| Compound | Space group | Method | Result |
|---|---|---|---|
| Pb3YbSn2S8 | P1 | r²SCAN+rVV10 | magnetic moment 0.00 μ_B/atom |
| Mn2Be (111) surface | I4/mcm | r2SCAN meta-GGA | work function 4.12 eV |
| SnWO3 | P21/c | r²SCAN+rVV10 | magnetic moment 0.00 μ_B/atom |
| Mn2PN3 | Cmc21 | r2SCAN meta-GGA | D_calc 4.61 g/cm^3; energy above the lowest-energy combination of other phases -148 meV/atom; E_coh per atom 4.71 eV atom⁻¹ |
| TiSnWO7 | R-3m | r²SCAN+rVV10 | volume per atom 13.4 Å³/atom |
| AgSb | P63/mmc | the learned potential PET-MAD, at its own relaxed structure and not DFT's | mean atomic volume of the MLFF-optimized structure 23.61 Å³/atom; MLIP formation energy (MLIP-relaxed structures) 0.165 eV atom⁻¹; energy relative to competing phases from a machine-learning potential at its own optimized geometries 165 meV/atom |
| ZnAl2B2ON4 | P21 | r2SCAN meta-GGA | theoretical band gap Eg 1.31 eV |
| Mn3FeB2 (113) surface | Fmm2 | r2SCAN meta-GGA | surface energy σ 2.38 J m-2 |